DFT results

## chalcopyrite silver aluminium diselenide, uniaxial strain ε = +1% along [100]
r2SCAN meta-GGA results
remark: without LO-TO splitting
top optical phonon: 361 cm-1

## CaBiAsO6 (P312), under biaxial strain of +0.5% in the (11-20) plane
GGA-PBEsol results
energy relative to the unstrained cell: 0.321 meV/atom
mean in-plane stress, positive in tension: 0.780 GPa